Compound & Space group & Theory & Heat of formation [eV atom⁻¹] \\
\hline
CaNiO$_{3}$ & P6$_{3}$22, no. 182 & r2SCAN & -1.92 \\